Calculated properties

With PBEsol ΔSCF on r²SCAN+rVV10 geometries, we obtain for a Sn atom (in C6H18N3Sn; bonded to 3 N, and to Ge of the surface) of reacted Sn(NMe2)4 (split into C6H18N3Sn (on Ge and Si) and C2H6N (on Si)) on adsorbate-free (100) surface of Si0.5Ge0.5 with p(2×2)-ordered tilted dimers (coverage = 0.82/nm2) (remark: its lab check passed, but had no case like this; one random arrangement of the alloy; its calibration, in a metal, may not carry over; other products may be lower) a core-level Sn 3d5/2 binding energy (from the vacuum level of the adsorbate-free surface, calibrated to one measured line) of 491.03 eV.

Calculations on gaseous RuH(iPr-amd)(CO)2⁺ (doublet, cation of: dicarbonyl(N,N'-diisopropylacetamidinato)hydridoruthenium) with ωB97X-D3(BJ) yield a Ru-H distance (center to ligand) of 1.536 Å, a shortest Ru-N distance (center to ligand) of 2.091 Å, a longest Ru-N distance (center to ligand) of 2.108 Å, a Ru-C distance (center to ligand) of 1.901 Å, a C-Ru-C angle of 89 degrees and a smallest C-Ru-H angle of 85 degrees.

With r²SCAN, we obtain for interstitial B in a stack of amorphous HfO2 between TiN(001) electrodes (1.3 Å from the electrode's outer plane at interface 1, 8.6×10¹³ per cm²) (remark: one site in one model; another form of the defect shifts it differently; only its sign was checked against measurements) a shift of the electron barrier (positive if the effective work function rises) of 0.01 eV.

Calculations on the H2O(a) + O(a) → 2 OH(a) step at the rhodium (100) surface with harmonic transition-state theory on RPBE//rev-vdW-DF2 (remark: the saddle is mainly another motion than the bond's breaking) yield a log10 of the forward rate constant in s⁻¹ (200 °C, per site at unit coverages) of 10.9, a log10 of the forward rate constant in s⁻¹ (300 °C, per site at unit coverages) of 10.8 and a log10 of the forward rate constant in s⁻¹ (400 °C, per site at unit coverages) of 10.7.

Calculations on the band of the Si-N stretch of NH2 bonded to Si (2 modes per cell) on amorphous Si2N2O with 1.7 NH2, 3.4 OH and 3.4 NH per nm² (1.2 nm² cell) with rev-vdW-DF2 (remark: one small patch, and a learned potential made the glass) yield a mean length of the stretching bonds of 1.715 Å.

With r²SCAN+rVV10, we obtain for a surface O atom (bonded to H and Si, and to Al of the adsorbate; donating an H bond to O; 0.1 Å below the adsorbate-free surface's top heavy atom) beside intact adsorbed AlCl3 on hydroxylated α-quartz SiO2(10-10) with 7.6 vicinal silanol groups per nm² (coverage = 0.76/nm2) a bond length O-H of 1.04 Å, a bond length O-Si of 1.66 Å, a bond length O-Al (to the adsorbate) of 1.85 Å and a hydrogen-bond length from H to its acceptor (donated to O) of 1.46 Å.

With r²SCAN with semicore states, we obtain for an O atom (bonded to 2 In and 1 Ga at 1.80 to 2.23 Å) in amorphous In-Ga mixed oxide with a molar In-to-Ga ratio of 2:1 (quenched structure 4, no defects) (remark: such values missed their lab check; a learned potential made the glass) a quadrupole coupling C_Q of ¹⁷O of -5.05 MHz.

Calculations on interstitial Mo in Bi3SbTe6 (space group R-3m) (an ordered alloy) with r²SCAN+rVV10 with HSE06 band edges (remark: a lower state may be missing; a charge may not be stable; this method missed its lab check on levels) yield a zero phonon line (hole capture at charge +2) of 0.43 eV, a relaxation energy (hole capture at charge +2) of 0.45 eV, a mean phonon energy (hole capture at charge +2) of 12 meV, a lower bound on the Huang Rhys factor (hole capture at charge +2) of 39.3 and a classical barrier to nonradiative capture (hole capture at charge +2) of 0.00 eV.

Calculations on the adsorbed product of the step O-H* + O-WCl4* → (O)2WCl3* + HCl (earlier: WCl5 binds at O-H and loses Cl as HCl) on hydroxylated α-Al2O3(0001), with 15.3 bridging OH per nm² (coverage 0.73 per nm²) with r²SCAN on r²SCAN+rVV10 geometries (remark: the product may have lower forms) yield a shift of the vacuum level by the adsorbate (relative to the adsorbate-free surface) of 1.65 eV.

Calculations on the elementary step CH2CNH* → CH2CN* + H* at the Al/Ru-terminated (110) surface of RuAl with optB88-vdW//rev-vdW-DF2 (remark: not checked against measurements) yield a reaction energy (each species adsorbed separately) of 0.00 eV.

With r²SCAN on r²SCAN+rVV10 geometries, we obtain for an S atom (in F3S; bonded to 3 F, and to O of the surface) of reacted SF4 (split into F3S (on O) and F (on Hf)) on HfO2(-111) (monoclinic, hydroxylated, 2.3 terminal OH nm⁻² + 2.3 bridging OH nm⁻²) (coverage = 0.76/nm2) (remark: other products may be lower) a Bader charge of S (ground state) of 2.48 e.

Calculations on a vacant Y site (Vac_Y) in cubic Y2O3 (Y site in a shell of 6 O, mean radius 2.28 Å, charge states -2 and -3 with net moments of 1 μB and 0 μB respectively) with HSE06 + one-dimensional multiphonon theory (remark: one charge is never the lowest (negative U); the carrier changes its orbital on the way; the host also self-traps holes; from an extrapolated curve; near or past the s-wave limit, so it only shows fast capture; such values missed their lab check badly, and real capture can be far faster) yield a direct multiphonon capture cross-section at 300 K (hole capture at charge -3) of 4.8e-14 cm², a direct multiphonon capture cross-section at 150 K (hole capture at charge -3) of 6.7e-14 cm², a direct multiphonon capture cross-section at 450 K (hole capture at charge -3) of 4.2e-14 cm², a direct multiphonon capture coefficient at 300 K (hole capture at charge -3) of 3.3e-07 cm³/s and an activation energy of the capture cross-section near 300 K (hole capture at charge -3) of -0.01 eV.

Calculations on a Si vacancy near the interface of SiO2 on the polar faces of 4H-SiC (model 4) (6.4 Å into the 4H-SiC from interface 2, the C face, (000-1), of 4H-SiC against SiO2, at a site bonded to 4 C) with TASK (remark: one site in one model; the defect moves or rebonds away from this site; a broken-symmetry spin state; the same calculation in HSE06 missed its lab check) yield a transition level above valence band of 4H-SiC (+1/0) of 1.78 eV and a transition level above valence band of 4H-SiC (0/-1) of 0.96 eV.

Calculations on an MFM capacitor of tetragonal (P4mm) PbTiO3 (001) with its Ni-terminated NiAl(001) top and bottom electrodes shorted (16 cation-plane slab terminated by TiO2 at the bottom and PbO at the top, NiAl electrodes (CsCl structure type) strained in-plane to the film, abrupt interfaces, single domain, P up (away from the bottom interface)) with PBEsol with a finer k-mesh on r²SCAN+rVV10 geometries (remark: the same calculation in HSE06 missed its lab check) yield an electron barrier (interface that the polarization points away from) of 0.87 eV, an electron barrier (interface that the polarization points toward) of 0.33 eV, a hole barrier (interface that the polarization points away from) of 0.80 eV and a hole barrier (interface that the polarization points toward) of 1.35 eV.

With r²SCAN+rVV10, we obtain for B2H6 on fluorinated anatase-phase TiO2(101) with terminal and bridging F densities of 5.2 and 5.2 nm⁻² (adsorbed without dissociation, 0.86/nm²) (remark: not checked against measurements) an adsorption energy (negative if bound) of -0.23 eV.

Calculations on a Hf atom (bonded to 6 O at 1.96 to 2.82 Å and 1 H at 1.98 Å; bonded to the added H; 1.3 Å into the orthorhombic Hf0.5Zr0.5O2 from the interface) at an O vacancy with added H (charge +1; 0.4 Å into the orthorhombic Hf0.5Zr0.5O2 from the interface) in a stack of orthorhombic Hf0.5Zr0.5O2(100) on amorphous SiO2 with r²SCAN ΔSCF on HSE06 geometries (remark: atoms' shifts narrowly missed their lab check; one small model of the interface; the alloy is an ordered stand-in; includes a wider rearrangement of the stack; the frozen core made Hf's shifts 21% too large in test molecules) yield a core-level Hf 4f binding-energy shift (relative to the mean line inside the orthorhombic Hf0.5Zr0.5O2 without the defect) of -0.04 eV.